| crystal | case | theory | remark | on-site IFC of V (isotropic) [eV/Å²] |
|---|---|---|---|---|
| indium monoarsenide | vanadium on the In site, charge q = 0, 2S = 2 | PBEsol | the host's gap nearly or wholly closes in this functional | 10.5 |